Simulation summary

HSE06 predicts that a Mg substitutional on Zr neighboring an O monovacancy in baddeleyite (ZrO2) (charge -1, spin 1/2, on the O site with 3 Zr at a mean 2.09 Å, about C1 symmetry, nucleus: Zr with 7 O at 2.06 to 2.27 Å, 3.4 Å from the atom with the most spin) (remark: hardly checked against measurements for such a metal; much of the isotropic part may be the PAW potential's error; the isotropic part is numerically unsure by about 3 MHz; the orbital term is left out, and may be large; the isotropic part lacks core polarization) has a ⁹¹Zr hyperfine interaction tensor eigenvalue closest to zero of -8.88 MHz, an intermediate-magnitude principal value of the ⁹¹Zr hyperfine tensor of -9.96 MHz and a ⁹¹Zr hyperfine interaction tensor eigenvalue of greatest magnitude of -10.8 MHz.